compound  case  functional  breaking niobium–chlorine bond distance [angstrom]  Nb-Cl Mayer bond order (breaking bond)  breaking hydrogen–fluorine bond distance [angstrom]  H-F Mayer bond order (breaking bond)  length of the developing niobium–fluorine bond [angstrom]  Mayer's bond order for the nascent niobium-fluorine bond
saddle point for the gas-phase NbCl₄F + HF → NbCl₃F₂ + HCl protonolysis reaction  singlet path  ωB97X-D3(BJ)  2.60  0.59  1.20  0.38  2.09  0.49